First-principles data

NbSeTe (P-6m2), +2.25% shear strain between [11-20] and [0001] by PBE+D3(BJ) => calculated energy gap 0.00 eV
ZnCdSSe (P3m1) by PBEsol+D3(BJ) => hole effective mass (harmonic mean over directions) 0.289 m₀
Si2CGe (Pmm2) by PET-OMAD-S (machine-learned potential) => average volume per atom 15.4 A^3/atom
tetragonal NaNbO3 (P4/mbm) by r2SCAN meta-GGA => density 4.588 g/cm3, average nearest-neighbor distance 2.083 angstrom, cell length a 5.474 angstrom, c lattice constant 3.959 angstrom, shortest interatomic distance involving Nb 1.979 angstrom [observed: a = 5.564, c = 3.943 Å (phase II, tetragonal, 873 K); NaNbO3 (orthorhombic, Pbcm): density 4.55 g/cm³]
In₂ScY₃N₆ (Pmmm) by DFT (PBEsol) => average volume per atom 13.3 A^3/atom
antiperovskite Sc₃BIn (Pm3̄m) by DFT (PBEsol) => Poisson's ratio (Hill) 0.219, polycrystalline longitudinal sound velocity 6.038 km/s, polycrystalline shear wave velocity 3.620 km/s, Debye temperature from elastic constants 439.6 K
BiSb₅Te₉, nanosheet, +2% uniaxial strain along the shortest lattice vector by WC => me* 0.10 m₀
PZT 50/50 (P4mm) by DFT (PBEsol) (remark: doubtful: it includes the strain energy of another functional's geometry) => total energy with respect to the R3m structure -2.43 meV per atom